{"compound": "YHfCu2Sn2", "space_group": "P-3m1", "method": "r2SCAN", "unscreened plasma energy of free electrons [eV]": 3.50, "least unscreened plasma energy over polarisations [eV]": 1.98, "lowest plasmon [eV]": 13.86, "sunlight absorbed by an opaque piece [%]": 51, "daylight through a 10 nm film [%]": 31, "width of hyperbolic range [eV]": 0.18}
{"compound": "Ag4AuZn8", "space_group": "Pmm2", "method": "r2SCAN", "unscreened plasma energy of free electrons [eV]": 6.57, "least unscreened plasma energy over polarisations [eV]": 5.52, "lowest plasmon [eV]": 10.22, "plasmonic quality −ε1/ε2 at 633 nm": 0.70, "sunlight absorbed by an opaque piece [%]": 22, "daylight through a 10 nm film [%]": 16}